PBEsol predicts that the (001) face of orthorhombic indium (In) in Cmce, #64 (10.1 Å thick layer) has a surface energy of 0.45 J m-2. When In (I4/mmm) is measured, the mean surface energy is 0.63 J/m² (generally measured just below melting point).
r²SCAN+rVV10 predicts that the (10-10) surface of MgZnSe2 in R-3m (5.5 Å film) (remark: doubtful: it includes the strain energy of another functional's geometry) has a surface energy of 0.58 J m-2.
LAK predicts that tetragonal ordered Sn0.5Si0.5O2 (100) in P-421m, #113 (6.8 Å thick layer) (remark: doubtful: it includes the strain energy of another functional's geometry) has a surface energy of 1.04 J m-2.
PBE gives monoclinic TaLaSr2As4 (100) in C2/m, #12 (7.1 Å thick layer) a surface energy of 1.08 J m-2.